According to ωB97X-D3(BJ), the transition state of the gas-phase abstraction Nb((CH3)3CN)(N(CH3)2)3 + CH3 → Nb((CH3)3CN)(CH3NCH2)(N(CH3)2)2 + CH4 (doublet path) has a bond-breaking C···H distance of 1.27 Å, a bond order (Mayer) of the C–H bond undergoing cleavage of 0.61, a length of the forming C–H bond of 1.47 Å and a MBO(C···H) for the bond being formed of 0.42.
At the LAK on r2SCAN geometries level, an O atom (bonded to 2 In and 2 Ga at 1.85 to 2.63 Å) in amorphous phase of In-Ga-Zn-O with 3:2:1 cation stoichiometry (defect-free, quenched sample 3) (remark: such values missed their lab check; a learned potential made the glass) shows a nuclear quadrupole coupling constant C_Q of ¹⁷O of 3.65 MHz.
At the r2SCAN level, niobium trialuminide [I4/mmm] (D022 structure, in tension along [111], other stresses relaxed) (remark: not checked against measurements; in r2SCAN an instability sets in before the peak) shows an engineering strain corresponding to the ideal tensile strength of 20 %.
According to rev-vdW-DF2, SiH<sub>3</sub>N(CH<sub>3</sub>)<sub>2</sub> at Si-terminated WSi<sub>2</sub>(112) (tetragonal polymorph) precovered by 4.8 CH<sub>3</sub> per nm² (1.24 nm² cell) (remark: this method missed its lab check on clean surfaces; it binds differently on the clean surface) has an adsorption energy relative to that on the clean surface (positive = destabilized) of 1.01 eV.
At the HSE06 level, an N vacancy near the interface of SiO2 on Si3N4 (model 2) (0.4 Å into the amorphous SiO2 from interface 2, at a site bonded to 3 Si) (remark: one site in one model; a metastable level; the defect moves or rebonds away from this site; this method missed its lab check; includes rebonding) shows a vertical CTL (0 → -1) referenced to the VBM of a-Si<sub>3</sub>N<sub>4</sub> of 4.47 eV, a reorganization energy in the final charge state, q = 0 → -1 of 2.52 eV, a vertical CTL (-1 → 0) referenced to the VBM of a-Si<sub>3</sub>N<sub>4</sub> of -0.03 eV, a reorganization energy in the final charge state, q = -1 → 0 of 1.97 eV and a 1D configuration coordinate offset ΔQ, charge states 0/-1 of 9.9 amu^½ Å.
According to HISS, Si<sub>Al</sub>–H<sub>i</sub> in α-alumina [R-3c] (net spin 1 μB at charge -1 and 0 μB at charge -2, in a metastable form at charge -2) has a mass-weighted lattice relaxation ΔQ between the -1 and -2 charge states of 1.69 amu^½ Å and a largest atomic displacement between the -1 and -2 charge states of 0.15 Å.
According to PBEsol on r2SCAN geometries, the recoil ejection of Ti from the surface of bare C54-TiSi2(001) (kick along the outward normal to the Ti atom, which has 2 Ti-Ti and 8 Ti-Si bonds to the surface and lies 0.07 Å below the highest atom, 1.57 nm² cell at 0 K) (remark: not checked against measurements; the free atom's calculated spin isn't the real one's) has a rigid dissociation energy for loss of neutral Ti (no atoms relaxed) of 7.75 eV.
At the r2SCAN-D4//ωB97X-D3(BJ) level, the gas-phase protolysis Ti(CH3CH(CH3)O)4 + HI → Ti(CH3CH(CH3)O)3I + CH3CH(CH3)OH (remark: the same calculation in ωB97M-V missed its lab check on activation energies; the saddle lies below the separated products) shows a ΔH‡ (298 K, singlet path, vs. separated reactants) of -37.1 kJ/mol.
At the rev-vdW-DF2 level, the dissociation of Al(CH₃CH(CH₂)CH₃)2(Cp)* into Al(CH₃CH(CH₂)CH₃)(Cp)* and CH₃CH(CH₂)CH₃* on Al/Rh-terminated RhAl(110) (remark: this method missed its lab check; an adsorbate's ring lies on the surface, and has nearly left its metal) shows an activation energy from the adsorbed reactant of 0.39 eV.
At the HSE06 level, Sc<sub>Zr</sub> in baddeleyite (zirconia) (charge 0, spin 1/2, about C1 symmetry, nucleus: O with 2 Zr at 2.17 to 2.26 Å and 1 Sc at 2.20 Å, with the most spin) (remark: a lower, rearranged state exists) shows a ¹⁷O Fermi contact term of -43.8 MHz, an axial component of the ¹⁷O hyperfine tensor, (A∥ − A<sub>iso</sub>)/2 of -124 MHz, a ¹⁷O nuclear quadrupole coupling e²Qq/h of -14.8 MHz, a nuclear quadrupole coupling asymmetry η of 0.09, a site spin magnetisation (Voronoi-cell integration) of 0.845 electrons and a N<sub>s</sub>↑ − N<sub>s</sub>↓ in the atom's PAW sphere of 0.012 electrons.
According to BEEF-vdW on rev-vdW-DF2 geometries, an ordered monolayer of the amine C10H6F17N (R-NH2 → RNH2*, R = 1H,1H,2H,2H-perfluorodecyl) on clean Rh(111) (3.22 molecules per nm², 2 per cell) (remark: this kind of calculation missed its lab check; such changes were mostly too negative) has a WF shift vs. uncoated substrate of -0.97 eV.
At the HISS level, Sb on Y's site in cubic Y2O3 [Ia-3] (on the Y site with 6 O neighbours at a mean 2.28 Å, net spin 0 μB at charge +2 and 1 μB at charge +1) (remark: one charge is never the lowest (negative U); such values missed their lab check) shows an emission bandwidth at 0 K for electron capture by a center of charge +2 of 0.46 eV.